DFT results

r2SCAN+rVV10 shifted to the HSE06 gap run on LiScTeSe (P3m1, #156) finished: refractive index at long wavelengths = 2.62, electronic permittivity = 6.84, refractive index at 589 nm = 3.00, birefringence at long wavelengths = 0.284, birefringence at 589 nm = 0.571, onset of direct absorption at 1 per μm = 2.36 eV
r2SCAN shifted to the HSE06 gap run on AgAuF₃ (Pmmn, #59) finished: refractive index at long wavelengths = 3.01, electronic permittivity = 9.04, birefringence at long wavelengths = 2.584, birefringence at 589 nm = 12.913, onset of direct absorption at 1 per μm = 2.08 eV, calculated onset above band gap = 0.17 eV
r2SCAN+U+rVV10 shifted to the HSE06 gap run on CsBiCo2Br8 (R-3) finished: refractive index at long wavelengths = 2.01, electronic permittivity = 4.04, refractive index at 589 nm = 2.09, birefringence at long wavelengths = 0.021, birefringence at 589 nm = 0.030, Abbe number = 16
r2SCAN+U+rVV10 shifted to the HSE06 gap run on KLiFe₂Cl₈ (C2/m, #12) finished: refractive index at long wavelengths = 1.76, electronic permittivity = 3.09, refractive index at 589 nm = 1.82, birefringence at long wavelengths = 0.036, birefringence at 589 nm = 0.044, Abbe number = 15
r2SCAN+rVV10 shifted to the HSE06 gap run on K₂HfSe₃ (C2/m, #12) finished: refractive index at long wavelengths = 2.38, electronic permittivity = 5.64, refractive index at 589 nm = 2.59, birefringence at long wavelengths = 0.113, birefringence at 589 nm = 0.184, Abbe number = 7.4
r2SCAN shifted to the HSE06 gap run on AmZrO₃ (Pnma, #62) finished: refractive index at long wavelengths = 2.64, electronic permittivity = 7.00, refractive index at 589 nm = 3.16, birefringence at long wavelengths = 0.059, birefringence at 589 nm = 0.103, onset of direct absorption at 1 per μm = 1.58 eV
r2SCAN+U shifted to the HSE06 gap run on Cs₂BaCo₂O₆ (C2/m, #12) finished: refractive index at long wavelengths = 1.87, electronic permittivity = 3.50, refractive index at 589 nm = 1.98, birefringence at long wavelengths = 0.443, birefringence at 589 nm = 0.598, onset of direct absorption at 1 per μm = 2.47 eV
r2SCAN shifted to the HSE06 gap run on Na2BaP2O7 (R32) finished: refractive index at long wavelengths = 1.51, electronic permittivity = 2.27, refractive index at 589 nm = 1.52, birefringence at long wavelengths = 0.003, birefringence at 589 nm = 0.003, Abbe number = 68
r2SCAN shifted to the HSE06 gap run on Tl₂CaF₄ (I4/mmm, #139) finished: refractive index at long wavelengths = 1.77, electronic permittivity = 3.13, refractive index at 589 nm = 1.81, birefringence at long wavelengths = 0.010, birefringence at 589 nm = 0.008, Abbe number = 29
r2SCAN+U shifted to the HSE06 gap run on CuNiF₄ (P2₁/c, #14) finished: refractive index at long wavelengths = 1.55, electronic permittivity = 2.41, refractive index at 589 nm = 1.57, birefringence at long wavelengths = 0.036, birefringence at 589 nm = 0.039, Abbe number = 54
r2SCAN shifted to the HSE06 gap run on RuAs3 (P-1) finished: refractive index at long wavelengths = 4.07, electronic permittivity = 16.6, refractive index at 589 nm = 4.98, birefringence at long wavelengths = 0.273, birefringence at 589 nm = 0.414, onset of direct absorption at 1 per μm = 1.59 eV
r2SCAN+rVV10 shifted to the HSE06 gap run on C22H42Si2 (P-1) finished: refractive index at long wavelengths = 1.68, electronic permittivity = 2.82, refractive index at 589 nm = 1.72, birefringence at long wavelengths = 0.253, birefringence at 589 nm = 0.306, Abbe number = 25
r2SCAN+U+rVV10 shifted to the HSE06 gap run on CsK2TiBr6 (P1) finished: refractive index at long wavelengths = 1.71, electronic permittivity = 2.94, refractive index at 589 nm = 1.76, birefringence at long wavelengths = 0.019, birefringence at 589 nm = 0.023, onset of direct absorption at 1 per μm = 3.81 eV
r2SCAN+rVV10 shifted to the HSE06 gap run on Cs₂PdH₂ (Pnnm, #58) finished: refractive index at long wavelengths = 1.97, electronic permittivity = 3.88, refractive index at 589 nm = 2.19, birefringence at long wavelengths = 0.135, birefringence at 589 nm = 0.278, onset of direct absorption at 1 per μm = 2.49 eV
r2SCAN shifted to the HSE06 gap run on wadsleyite (dimagnesium silicate) finished: refractive index at long wavelengths = 1.66, electronic permittivity = 2.75, refractive index at 589 nm = 1.67, birefringence at long wavelengths = 0.009, birefringence at 589 nm = 0.010, Abbe number = 80 [observed: refractive index 1.702 (beta, mean index of birefringent phase); Mg2SiO4 (forsterite, Pnma): size of the birefringence 0.035 (at 589 nm, gamma minus alpha)]
r2SCAN shifted to the HSE06 gap run on AgAsSe₂ (R3̄m, #166) finished: refractive index at long wavelengths = 5.12, electronic permittivity = 26.2, refractive index at 589 nm = 6.54, birefringence at long wavelengths = 0.741, birefringence at 589 nm = 0.099, onset of direct absorption at 1 per μm = 1.23 eV
r2SCAN shifted to the HSE06 gap run on RbH2PO4 (I-42d) finished: refractive index at long wavelengths = 1.52, electronic permittivity = 2.32, refractive index at 589 nm = 1.53, birefringence at long wavelengths = 0.041, birefringence at 589 nm = 0.041, Abbe number = 86 [observed: refractive index 1.4704 (at 1000 nm, along c)]
r2SCAN+rVV10 shifted to the HSE06 gap run on C₈H₁₁FeO₅ (P2₁/m, #11) finished: refractive index at long wavelengths = 1.67, electronic permittivity = 2.78, refractive index at 589 nm = 1.70, birefringence at long wavelengths = 0.128, birefringence at 589 nm = 0.150, Abbe number = 30
r2SCAN shifted to the HSE06 gap run on CaSeO3 (P21/c) finished: refractive index at long wavelengths = 1.83, electronic permittivity = 3.35, refractive index at 589 nm = 1.86, birefringence at long wavelengths = 0.147, birefringence at 589 nm = 0.156, Abbe number = 42
r2SCAN+rVV10 shifted to the HSE06 gap run on C10H9ClN2O6 (P-1) finished: refractive index at long wavelengths = 1.75, electronic permittivity = 3.05, refractive index at 589 nm = 1.79, birefringence at long wavelengths = 0.240, birefringence at 589 nm = 0.276, Abbe number = 21
r2SCAN shifted to the HSE06 gap run on cadmium metasilicate (P2₁/c, #14) finished: refractive index at long wavelengths = 1.72, electronic permittivity = 2.97, refractive index at 589 nm = 1.74, birefringence at long wavelengths = 0.026, birefringence at 589 nm = 0.029, Abbe number = 52 [observed: CdSiO3 (orthorhombic): refractive index 1.739 (at 589 nm, single value listed)]
r2SCAN+rVV10 shifted to the HSE06 gap run on Na₂ThTe₃ (C2/m, #12) finished: refractive index at long wavelengths = 2.58, electronic permittivity = 6.68, refractive index at 589 nm = 2.92, birefringence at long wavelengths = 0.119, birefringence at 589 nm = 0.195, onset of direct absorption at 1 per μm = 2.68 eV
r2SCAN+rVV10 shifted to the HSE06 gap run on C₃₈H₃₀Ge₂O₂Pt (P1̄, #2) finished: refractive index at long wavelengths = 1.87, electronic permittivity = 3.51, refractive index at 589 nm = 1.94, birefringence at long wavelengths = 0.102, birefringence at 589 nm = 0.103, onset of direct absorption at 1 per μm = 3.23 eV
r2SCAN shifted to the HSE06 gap run on TlCuZrF₇ (Cmcm, #63) finished: refractive index at long wavelengths = 1.59, electronic permittivity = 2.54, refractive index at 589 nm = 1.61, birefringence at long wavelengths = 0.040, birefringence at 589 nm = 0.043, Abbe number = 60